Within r2SCAN+rVV10, C22H18Cu4I4N4S2 in P-1, no. 2 is found to have a number of electrons in occupied 2p states per N atom of 3.3, an occupied N 2p band center relative to the valence band maximum of -5.35 eV, a number of electrons in occupied 1s states per H atom of 0.7, an occupied H 1s band center relative to the valence band maximum of -6.94 eV, a number of electrons in occupied 3d states per Cu atom of 9.8 and an occupied Cu 3d band center relative to the valence band maximum of -1.57 eV. Within DFT-r2SCAN, In3N3Ti4Zr2 in C2/c, no. 15 is found to have a number of electrons in occupied 5p states per In atom of 2.3, a mean energy of the filled indium 5p states measured from the Fermi level of -3.21 eV, a number of electrons in occupied 2p states per N atom of 4.1 and a mean energy of the filled nitrogen 2p states measured from the Fermi level of -5.58 eV. Y(CH3ON)2(HCO2)3 in C2, no. 5 was studied in DFT-r2SCAN, where its number of electrons in occupied 2p states per N atom equals 4.1, its occupied N 2p band center relative to the valence band maximum equals -5.16 eV, its number of electrons in occupied 1s states per H atom equals 0.7, its occupied H 1s band center relative to the valence band maximum equals -5.97 eV, its number of electrons in occupied 4d states per Y atom equals 1.1 and its occupied Y 4d band center relative to the valence band maximum equals -3.83 eV. FeLa5O16Re3 in P-1, no. 2 was studied in r2SCAN+U, where its number of electrons in occupied 5d states per Re atom equals 4.3, its occupied Re 5d band center relative to the valence band maximum equals -5.39 eV, its number of electrons in occupied 2p states per O atom equals 4.8 and its occupied O 2p band center relative to the valence band maximum equals -4.53 eV.